First-principles data

According to HSE06 hybrid DFT, substitutional Hg on the Hf site in monoclinic HfO2 (charge -1, spin 1/2, about C1 symmetry, nucleus: Hf with 7 O at 2.01 to 2.32 Å, 4.65 Å from the atom with the most spin) (remark: the isotropic part lacks core polarization) has a ¹⁷⁷Hf principal hyperfine coupling constant (smallest in magnitude) of 10.7 MHz, a hafnium-177 hyperfine interaction tensor eigenvalue with the middle absolute value of 11.0 MHz and a principal component of A(¹⁷⁷Hf) with the largest absolute value of 18.4 MHz.